{"compound": "bare Ru(0001)", "system": "Ti atom (bonded to 4 Cl, and to Ru of the surface) of intact adsorbed TiCl4, coverage 0.99 per nm²", "method": "r2SCAN+rVV10", "shortest Ti–Cl bond length [Å]": 2.40, "maximum Ti–Cl bond length [Å]": 2.47, "interatomic distance of the Ti-Ru bond (adsorbate to substrate) [Å]": 2.18, "height along the surface normal, measured from the adsorbate-free slab's topmost heavy atom [Å]": 2.1}
{"compound": "adsorbate-free CoSi2(111) cut to expose an intact Si-Co-Si sandwich layer", "system": "Ti atom (in Cl3Ti; bonded to 3 Cl, and to 4 Si and 3 Co of the surface) of reacted TiCl4 (split into Cl3Ti (on Co and Si) and Cl (on Co and Si)), coverage 0.91 per nm²", "method": "r2SCAN+rVV10", "remark": "other products may be lower", "shortest Ti–Cl bond length [Å]": 2.23, "maximum Ti–Cl bond length [Å]": 2.51, "shortest adsorbate–surface Ti–Si distance [Å]": 2.54, "longest adsorbate–surface Ti–Si bond [Å]": 2.82, "shortest adsorbate–surface Ti–Co distance [Å]": 2.73, "longest adsorbate–surface Ti–Co bond [Å]": 3.07}
{"compound": "Mo(110) surface with a 1/2 ML (2×1) oxygen overlayer in threefold sites", "system": "Ti atom (in Cl3Ti; bonded to 3 Cl, and to 2 O of the surface) of the adsorbed product of the step TiCl4 → TiCl3* + Cl*, coverage 0.89 per nm²", "method": "r2SCAN+rVV10", "remark": "the product may have lower forms", "shortest Ti–Cl bond length [Å]": 2.21, "maximum Ti–Cl bond length [Å]": 2.51, "shortest adsorbate–surface Ti–O distance [Å]": 1.87, "longest adsorbate–surface Ti–O bond [Å]": 1.91, "height along the surface normal, measured from the adsorbate-free slab's topmost heavy atom [Å]": 1.2}
{"compound": "OH-terminated m-HfO2(-111) (terminal OH: 2.3 nm⁻², bridging OH: 2.3 nm⁻²)", "system": "Ti atom (in Cl3Ti; bonded to 3 Cl, and to 2 O of the surface) of the adsorbed product of the step O-H* + TiCl4 → O-TiCl3* + HCl, coverage 0.76 per nm²", "method": "r2SCAN+rVV10", "remark": "the product may have lower forms", "shortest Ti–Cl bond length [Å]": 2.24, "maximum Ti–Cl bond length [Å]": 2.33, "shortest adsorbate–surface Ti–O distance [Å]": 1.73, "longest adsorbate–surface Ti–O bond [Å]": 2.03, "height along the surface normal, measured from the adsorbate-free slab's topmost heavy atom [Å]": 0.8}